Simulation summary

r²SCAN run on amorphous In-Ga-Zn-O (In:Ga:Zn = 5:1:3), In atom (bonded to 6 O; 2.61 Å from the defect) at interstitial H (charge -1; as a hydroxyl; nearest metals In at 2.5 Å, In at 2.5 Å, Zn at 2.5 Å, In at 2.6 Å and In at 2.7 Å) (remark: such values missed their lab check, which had only other elements; a learned potential made the glass; it may ionize in a larger cell; metals trap two of the electrons, and in HSE06 such forms are almost never as stable as charge +1; includes a lasting rearrangement of the glass) finished: C_Q(¹¹⁵In) = 106 MHz, quadrupolar asymmetry = 0.24
RPBE on r²SCAN geometries run on tungsten disilicide (WSi2) (space group I4/mmm), Pd diffusing by the vacancy mechanism, substitutional on the W site, paired with a W vacancy, chemical potentials limited by the elemental phases or spontaneous vacancy formation, competing compounds neglected (remark: the same calculation in r2SCAN missed its lab check; may not be converged with the cell's size; an upper bound; diffusion in real samples may be far faster) finished: W-rich activation energy for diffusion via equilibrium vacancies = 8.88 eV, Si-rich activation energy for diffusion via equilibrium vacancies = 7.97 eV
HSE06 on r²SCAN geometries run on amorphous In-Ga-Zn oxide (In:Ga:Zn = 2:3:1), Ga atom (bonded to 4 O; 3.67 Å from the defect) at an O vacancy (charge +2; the missing O was bonded to 2 In and 2 Ga; nearest metals Ga at 2.4 Å, In at 2.5 Å, Ga at 2.6 Å, In at 2.9 Å and In at 3.6 Å) (remark: such values missed their lab check; a learned potential made the glass) finished: ⁷¹Ga quadrupolar coupling constant C_Q = 15.8 MHz
PBEsol run on a-SiO2 terminated by OH at an areal density of 4.1 nm⁻², band of the O-H stretch of weakly hydrogen-bonded OH bonded to Hf and Si (one mode per cell) at the reacting site before the step (O)2HfCl2* + H2O → (O)2HfCl(OH)* + HCl (earlier: HfCl4 binds at O-H and loses Cl as HCl, then the grafted group loses Cl as HCl to another O-H), cell area 1.5 nm² (remark: one small patch, and a learned potential made the glass) finished: average interatomic distance in the bonds that stretch = 0.986 angstrom
r²SCAN+rVV10 run on B1-phase AlN with Ga occupying 4.17% and Gd occupying 4.17% of cation sites, fully relaxed Al44Ga2Gd2N48 supercell, one special quasi-random structure (remark: not checked against measurements) finished: lattice constant a = 4.101 angstrom
HSE06 run on In on Al's site near the interface of amorphous Al2O3 on amorphous InGa3Zn2O8, 4.8 Å into the amorphous Al2O3 from interface 2, at a site bonded to 5 O (remark: one site in one model) finished: M_tot (spin) for charge state 0 = 0.00 μ_B, In–O bond length, the shortest bond of the In atom, in charge state 0 = 2.018 angstrom, partial charge of the indium atom from intrinsic atomic orbitals, charge state 0 = 1.35 e
r²SCAN run on defect-free single crystal of face-centered cubic Cu, smallest cell, too small to slip, elongated along the normal to (114) at 0 K without lateral cell relaxation or shear, tensile stress counted positive finished: σ_nn(ε = 31.5%) = 23.9 GPa, σ_nn(ε = 33%) = 23.9 GPa, σ_nn(ε = 36%) = 23.8 GPa, σ_nn(ε = 39%) = 23.6 GPa
r²SCAN run on monoclinic hafnium oxide, Cu_i-Si_Hf, charge +3, atom: O with 1 Cu at 1.82 Å, 1 Si at 1.86 Å and 2 Hf at 2.43 to 2.52 Å, 1.8 Å from the defect finished: O Bader charge q (ground state) = -1.26 e, shift in the QTAIM atomic charge of O from its value in the defect-free crystal = 0.04 e
harmonic transition-state theory on rev-vdW-DF2 run on CH3CH2I(ads) → CH3CHI(ads) + H(ads) on Mo(110) at a CH2CHCHCH2 precoverage of 1.8 nm⁻², surface cell area 1.12 nm² (remark: this method missed its lab check on clean surfaces' barriers; the layer has a lower arrangement that the search missed; only an estimate, as no saddle converged; may be too fast, as any rise to the separated fragments isn't counted; a reactant or product has no intact minimum; further bonds break past the saddle) finished: 200 °C forward rate constant, log10(k/s⁻¹) = 12.0, 300 °C forward rate constant, log10(k/s⁻¹) = 12.1, 400 °C forward rate constant, log10(k/s⁻¹) = 12.2
PBEsol ΔSCF on HSE06 geometries run on Al2SiO5/GaN(0001) interface, Ga atom (bonded to 1 H at 1.83 Å and 4 N at 1.96 to 2.02 Å; bonded to the added H; 4.2 Å into the GaN from the interface at the N face (000-1) of GaN) at interstitial H (charge -1; 4.9 Å into the GaN from the interface at the N face (000-1) of GaN) in a stack (remark: atoms' shifts narrowly missed their lab check; one small model of the interface) finished: Ga 2p XPS peak shift towards higher binding energy from the mean peak position inside defect-free GaN = -0.62 eV, Ga 2p core-level shift in the initial-state approximation, relative to the average for atoms inside the GaN in the absence of the defect = -0.63 eV, final-state contribution to the Ga 2p binding-energy shift relative to the mean line inside defect-free GaN = 0.01 eV
r²SCAN+rVV10//rev-vdW-DF2 run on HCOOH(ads) → CHOH(ads) + O(ads) on Ir(111) at a PF3 precoverage of 2.9 nm⁻², surface cell area 1.03 nm² (remark: not checked against measurements) finished: energy of reaction with all species adsorbed separately = 0.19 eV
r²SCAN run on cuprite (cuprous oxide), H_i, overall spin moment 0 μB when the defect charge is +1, 1 μB when it is 0, metastable arrangement when it is 0 (remark: this method missed its lab check) finished: (+/0) CTL above the VBM = 0.44 eV, (+/0) CTL below the CBM = 0.35 eV